First-principles data

1. GeNbNi in Pnma: r²SCAN rms displacement at 298 K (Nb, a) 0.062 Å, rms displacement at 298 K (Nb, b) 0.068 Å, rms displacement at 298 K (Nb, c) 0.066 Å, rms displacement at 298 K (Ni, a) 0.083 Å, rms displacement at 298 K (Ni, b) 0.077 Å, rms displacement at 298 K (Ni, c) 0.071 Å
2. NiSbTm in F-43m, positive charge carriers (holes): HSE Seebeck coefficient at 300 K (doping 1e+18 per cm³) 441 μV/K, Seebeck coefficient at 300 K (doping 1e+19 per cm³) 247 μV/K, Seebeck coefficient at 300 K (doping 1e+20 per cm³) 89 μV/K, Seebeck coefficient at 300 K (doping 1e+21 per cm³) 23 μV/K